Q: What does MACE-MPA-0 (machine-learned potential) give for V$_{2}$Cr$_{3}$ (I4/mmm, #139) (-1% (110) biaxial strain)?
A: The E$_{strained}$ − E$_{unstrained}$ is 2.838 meV per atom and the average in-plane normal stress (+ tensile, − compressive) is -3.713 GPa.

Task: estimate the r2SCAN+D3(BJ)-ATM result for Li2CdI4 (P-42m) (-1.2% biaxial strain in the (001) plane).
Answer: E$_{strained}$ − E$_{unstrained}$ 0.405 meV per atom and average in-plane normal stress (+ tensile, − compressive) -0.153 GPa

Task: estimate the DFT-LDA result for In$_{3}$Al$_{2}$GaSb$_{6}$ (P31m, #157) (+1.5% (0001) biaxial strain).
Answer: E$_{strained}$ − E$_{unstrained}$ 4.664 meV per atom and average in-plane normal stress (+ tensile, − compressive) 1.568 GPa

Q: What does PET-OMAD-S+D3(BJ) (machine-learned potential) give for GaAl$_{3}$N$_{4}$ (P$\bar{4}$3m, #215) (+0.75% (111) biaxial strain)?
A: The E$_{strained}$ − E$_{unstrained}$ is 1.696 meV per atom and the average in-plane normal stress (+ tensile, − compressive) is 3.400 GPa.

Task: estimate the MACE-MPA-0 (machine-learned potential) result for ScO$_{2}$ (P$\bar{1}$, #2) (ε_[001] = +3%, uniaxial).
Answer: E$_{strained}$ − E$_{unstrained}$ 2.619 meV per atom and σ (uniaxial, tension positive) 2.464 GPa

Task: estimate the r2SCAN meta-GGA result for Cu$_{2}$SiS$_{3}$ (Imm2, #44) (-2.25% (010) biaxial strain).
Answer: E$_{strained}$ − E$_{unstrained}$ 9.350 meV per atom and average in-plane normal stress (+ tensile, − compressive) -3.901 GPa

Task: estimate the WC result for Mg3ZnO4 (Pmm2) (-1.5% biaxial strain in the (001) plane).
Answer: E$_{strained}$ − E$_{unstrained}$ 2.927 meV per atom and average in-plane normal stress (+ tensile, − compressive) -2.750 GPa

Q: What does PET-MAD-S 1.6 (machine-learned potential) give for Sc$_{2}$InN$_{3}$ (I4/mmm, #139) (biaxially strained by +2.25% in the (001) plane, cell otherwise fixed)?
A: The E$_{strained}$ − E$_{unstrained}$ is 15.42 meV per atom and the average in-plane normal stress (+ tensile, − compressive) is 8.763 GPa.

Task: estimate the SevenNet-0+D3(BJ) (machine-learned potential) result for MgGeP$_{2}$O$_{8}$ (C2/m, #12) (ε_[001] = +1%, uniaxial).
Answer: E$_{strained}$ − E$_{unstrained}$ 0.362 meV per atom and σ (uniaxial, tension positive) 1.088 GPa

Task: estimate the PBEsol+D3(BJ) result for NaH$_{2}$N (P$\bar{4}$2$_{1}$m, #113) (biaxially strained by -1.5% in the (001) plane, cell otherwise fixed).
Answer: E$_{strained}$ − E$_{unstrained}$ 1.043 meV per atom and average in-plane normal stress (+ tensile, − compressive) -1.341 GPa

Q: What does MACE-MPA-0 (machine-learned potential) give for MgB$_{2}$GeN$_{4}$ (I$\bar{4}$2m, #121) (uniaxial ε_[100] = +2.4%, ε$_{⊥}$ = 0)?
A: The E$_{strained}$ − E$_{unstrained}$ is 4.877 meV per atom and the σ (uniaxial, tension positive) is 7.520 GPa.

Q: What does r2SCAN meta-GGA give for Ti2Pd2GeSi (R3m) (-1.2% biaxial strain in the (0001) plane)?
A: The E$_{strained}$ − E$_{unstrained}$ is 4.487 meV per atom and the average in-plane normal stress (+ tensile, − compressive) is -3.585 GPa.